RhPd<sub>3</sub>H<sub>4</sub> [Pm-3m, no. 221] was studied in DFT-PBEsol, where its density equals 10.64 g/cm³ and its states at Fermi level equals 0.47 per eV per atom.

Within DFT-r2SCAN, SmThN<sub>2</sub>Br [Cmcm, no. 63] is found to have a density of 7.29 g/cm³ and an energy above competing phases of 97 meV/atom.

Within DFT-r2SCAN, Ti<sub>2</sub>InN MAX phase is found to have a density of 6.47 g/cm³, an energy above competing phases of -53 meV/atom and a states at Fermi level of 0.56 per eV per atom. As measured, it has a density of 6.54 g/cm³ (hexagonal, X-ray density).

CaMg4PbGe2 [P4/mmm] was studied in DFT-r2SCAN, where its density equals 4.26 g/cm³, its energy above competing phases equals 104 meV/atom, its cohesive energy equals 2.77 eV/atom and its states at Fermi level equals 0.15 per eV per atom.

Within DFT-r2SCAN, RbP<sub>4</sub>N<sub>7</sub> [Pnma, no. 62] is found to have a density of 3.56 g/cm³, an energy above competing phases of -30 meV/atom and a cohesive energy of 4.63 eV/atom.

ordered NaBr<sub>0.5</sub>Cl<sub>2.5</sub> [R-3m, no. 166] was studied in r2SCAN+rVV10, where its density equals 2.57 g/cm³ and its cohesive energy equals 2.29 eV/atom.

Within DFT-r2SCAN, LuInGa<sub>2</sub>O<sub>6</sub> [P-1, no. 2] is found to have a density of 6.89 g/cm³, an energy above competing phases of 41 meV/atom and a cohesive energy of 5.40 eV/atom.

CdSn<sub>5</sub>Te<sub>6</sub> [P3m1, no. 156] was studied in r2SCAN+rVV10, where its density equals 6.17 g/cm³, its energy above competing phases equals 27 meV/atom and its cohesive energy equals 3.10 eV/atom.

Ta<sub>3</sub>N<sub>5</sub> [Cmcm, no. 63] was studied in DFT-r2SCAN, where its density equals 9.95 g/cm³ and its cohesive energy equals 7.25 eV/atom. Experimentally, Ta3N5 (Cmcm) has a density of 9.85 g/cm³.

Within optB86b-vdW, InCl [Fm-3m, no. 225] is found to have a density of 3.90 g/cm³ and an energy above competing phases of 51 meV/atom. Experiment gives InCl (P213) a density of 4.19 g/cm³ (yellow form).

LiZr2N3 [C2/m] was studied in DFT-PBEsol, where its density equals 5.57 g/cm³.

Within DFT-r2SCAN, SrBPO5 [P3121] is found to have a density of 3.75 g/cm³, an energy above competing phases of -25 meV/atom and a cohesive energy of 6.10 eV/atom. Measurements on SrBPO5 (P3121) find a density of 3.77 g/cm³ (trigonal, experimental density).

Hf<sub>2</sub>FeTe [P6<sub>3</sub>/mmc, no. 194] was studied in DFT-r2SCAN, where its density equals 10.76 g/cm³, its cohesive energy equals 5.15 eV/atom and its states at Fermi level equals 0.29 per eV per atom.

Within r2SCAN+rVV10, LiSiBO<sub>4</sub> [I-4, no. 82] is found to have a density of 2.80 g/cm³, an energy above competing phases of -11 meV/atom and a cohesive energy of 6.26 eV/atom.

Ti<sub>2</sub>InB<sub>2</sub> [P-6m2, no. 187] was studied in r2SCAN+rVV10, where its density equals 6.02 g/cm³, its energy above competing phases equals -23 meV/atom, its cohesive energy equals 5.83 eV/atom and its states at Fermi level equals 0.26 per eV per atom.

Ca<sub>3</sub>Ru(CN)<sub>4</sub> [P1, no. 1] was studied in r2SCAN+rVV10, where its density equals 2.95 g/cm³ and its cohesive energy equals 5.84 eV/atom.